Computed values

PBEsol gives the (110) surface plane of Au4Mn3 (I4/mmm) (4.7 Å slab) (remark: not the ground state) a mean NN distance of 2.676 Å, a vertical distance between the film's topmost and bottommost nuclei of 2.639 Å and a minimum nearest-neighbour distance of 2.642 Å.

r2SCAN predicts that the (010) surface plane of titanium monosilicide (Cmmm) (6.2 Å slab) has a mean NN distance of 2.639 Å, a vertical distance between the film's topmost and bottommost nuclei of 4.146 Å and a minimum nearest-neighbour distance of 2.638 Å.

r2SCAN gives the (010) surface of Zr3Ir2NiZnAl2 (Amm2) (6.1 Å film) a mean NN distance of 2.566 Å, a vertical distance between the film's topmost and bottommost nuclei of 4.519 Å and a minimum nearest-neighbour distance of 2.453 Å.

PBEsol predicts that a (110) film of RuPt3 (about 10 Å thick ({100} on the underlying cubic axes), with Pd for the outermost Pt) has a mean NN distance of 2.631 Å, a thickness t measured between outermost atomic centres of 7.694 Å and a distance from a substituted site to the nearest host atom in the film of 2.633 Å.

r2SCAN gives the (110) surface of NbRhAl2 (P4/mmm) (8.3 Å film) a mean NN distance of 2.587 Å, a vertical distance between the film's topmost and bottommost nuclei of 6.329 Å and a minimum nearest-neighbour distance of 2.513 Å.

r2SCAN gives the (001) surface plane of Au2TiZn2 (Cmcm) (8.6 Å slab) a mean NN distance of 2.656 Å, a vertical distance between the film's topmost and bottommost nuclei of 7.695 Å and a minimum nearest-neighbour distance of 2.588 Å.

r2SCAN gives the (010) surface plane of Au4CuGa (Cmmm) (5.4 Å slab) a mean NN distance of 2.658 Å, a vertical distance between the film's topmost and bottommost nuclei of 3.260 Å and a minimum nearest-neighbour distance of 2.658 Å.

r2SCAN gives the (110) surface plane of MgRu2Sc3 (P4/mmm) (9.1 Å slab) a mean NN distance of 2.740 Å, a vertical distance between the film's topmost and bottommost nuclei of 6.896 Å and a minimum nearest-neighbour distance of 2.593 Å.

r2SCAN predicts that the (100) surface of SrPdNiSb2 (P4/nmm) (4.5 Å film) has a mean NN distance of 2.627 Å, a vertical distance between the film's topmost and bottommost nuclei of 2.867 Å and a minimum nearest-neighbour distance of 2.469 Å.

r2SCAN gives the (11-20) surface plane of NPdTi2 (P63/mmc) (4.4 Å slab) a mean NN distance of 2.149 Å, a vertical distance between the film's topmost and bottommost nuclei of 2.893 Å and a minimum nearest-neighbour distance of 1.930 Å.

r2SCAN predicts that the (100) surface plane of CaCuMg (P4/nmm) (4.2 Å slab) has a mean NN distance of 2.721 Å, a vertical distance between the film's topmost and bottommost nuclei of 2.580 Å and a minimum nearest-neighbour distance of 2.641 Å.

r2SCAN gives the (11-20) surface of Sc2SbS (R3m) (9.3 Å film) a mean NN distance of 2.606 Å, a vertical distance between the film's topmost and bottommost nuclei of 8.431 Å and a minimum nearest-neighbour distance of 2.496 Å.

HSE06 gives the (100) surface of RbLiZnO2 (I-4m2) (3.5 Å film) a mean NN distance of 2.078 Å, a vertical distance between the film's topmost and bottommost nuclei of 5.577 Å and a minimum nearest-neighbour distance of 1.839 Å.

r2SCAN+D3(BJ) predicts that a 2D sheet of MoS3SeV (Cm) (2 monolayers) has a mean NN distance of 2.375 Å, a thickness t measured between outermost atomic centres of 9.281 Å and a mean layer spacing of 6.138 Å.

r2SCAN predicts that the (10-10) surface plane of Ga3MnY2 (P63/mmc) (4.8 Å slab) has a mean NN distance of 2.793 Å, a vertical distance between the film's topmost and bottommost nuclei of 3.530 Å and a minimum nearest-neighbour distance of 2.637 Å.

PBEsol gives a (100)-oriented film of AgAlZr (thickness of about 11 Å, with substitution of the outermost Ag by Pd) a mean NN distance of 2.721 Å, a thickness t measured between outermost atomic centres of 8.986 Å and a distance from a substituted site to the nearest host atom in the film of 2.505 Å.

r2SCAN predicts that the (110) surface of ZrAuIn (F-43m) (15.9 Å film) has a mean NN distance of 2.774 Å, a vertical distance between the film's topmost and bottommost nuclei of 13.73 Å and a minimum nearest-neighbour distance of 2.739 Å.

r2SCAN predicts that the (100) surface plane of AgCaCuSi2 (I-4m2) (8.2 Å slab) has a mean NN distance of 2.513 Å, a vertical distance between the film's topmost and bottommost nuclei of 6.495 Å and a minimum nearest-neighbour distance of 2.296 Å.

r2SCAN predicts that the (110) surface of WMo2Cr (F-43m) (4.3 Å film) (remark: doubtful) has a mean NN distance of 2.548 Å, a vertical distance between the film's topmost and bottommost nuclei of 2.121 Å and a minimum nearest-neighbour distance of 2.534 Å.

rVV10 gives a sheet of SnPt3S4Se4 (Cm) (1 layer) a mean NN distance of 2.486 Å, a thickness t measured between outermost atomic centres of 3.036 Å, a unit-cell parameter a of 3.714 Å and a unit cell dimension b of 12.80 Å.

PBEsol gives the (100) surface plane of As4La5P (Immm) (8.6 Å slab) a mean NN distance of 2.891 Å, a vertical distance between the film's topmost and bottommost nuclei of 6.307 Å and a minimum nearest-neighbour distance of 2.831 Å.

r2SCAN gives the (100) surface plane of Ni6SbTe2 (I4mm) (7.5 Å slab) a mean NN distance of 2.457 Å, a vertical distance between the film's topmost and bottommost nuclei of 6.724 Å and a minimum nearest-neighbour distance of 2.366 Å.

PBEsol predicts that the (010) surface plane of BaCd2K2Te4 (C2/m) (4.6 Å slab) has a mean NN distance of 2.923 Å, a vertical distance between the film's topmost and bottommost nuclei of 5.019 Å and a minimum nearest-neighbour distance of 2.661 Å.

r2SCAN predicts that the (110) surface plane of C4Sc2Zr3 (C2/m) (12.5 Å slab) has a mean NN distance of 2.191 Å, a vertical distance between the film's topmost and bottommost nuclei of 11.70 Å and a minimum nearest-neighbour distance of 2.020 Å.